[MS2] Y2AlSi2 [Immm]: density of states within about 0.2 eV of the Fermi level = 0.448 states/eV per atom
[LAK] Sc2IrAg [Fm-3m, #225]: formation energy = -0.69 eV per atom
[PET-OMat-S (machine-learned potential)] ZrCu3NiGa [R3m, #160]: formation energy = -0.24 eV per atom
[GAM] CaCu2Au3 [P6/mmm, #191]: volume = 20.3 Å³ per atom
[PET-OMat-S (machine-learned potential)] HfSi3CGe3 [R3m, #160]: bulk modulus = 90 GPa
[PBEsol] In3NbTe2 [I4/mmm, #139]: density = 7.074 g/cm³, mean distance to the nearest neighbour = 2.894 Å, lattice constant a = 3.928 Å, lattice constant c = 21.08 Å, mean distance from the Nb site to its 6 nearest neighbours = 2.804 Å
[r2SCAN] Hf3ZrO8 [P2/m, #10]: volume = 12.5 Å³ per atom
[MACE-MPA-0 (machine-learned potential)] Ru3Zn [P4/mmm, #123]: shear modulus (Hill average) = 107.0 GPa, Young's modulus (Hill average) = 278.4 GPa, elastic constant C11 = 425.1 GPa, elastic constant C12 = 117.2 GPa, elastic constant C13 = 199.3 GPa, elastic constant C33 = 249.5 GPa
[r2SCAN] Au4SnSiBi4 [Pm, #6]: formation energy = 0.08 eV per atom
[PET-OMat-S (machine-learned potential)] YNi3Ga2 [Cmmm, #65]: formation energy = -0.54 eV per atom
[MS-B86bl] HfSn3Zr4N2 [Fmmm]: density of states within about 0.2 eV of the Fermi level = 0.687 states/eV per atom
[r2SCAN] TiNb2AlC3 [R3m, #160]: density of states within about 0.2 eV of the Fermi level = 0.628 states/eV per atom
[r2SCAN] InGaB2N4 [I-42m, #121], under biaxial strain of +1.6% in the (110) plane: calculated smallest direct gap = 2.038 eV
[MACE-MPA-0 (machine-learned potential)] Ca3GaAsO3 [P63/mmc]: formation energy = -2.02 eV per atom
[r2SCAN+rVV10] WMoTe3Se [Cm]: highest zone-centre vibration of the computed cell = 318.4 cm⁻¹
[r2SCAN] Mg2TiCu [I4/mmm, #139], keeping the Mg2ZrCu lattice: phonon-limited resistivity at 300 K = 50.1 μΩ cm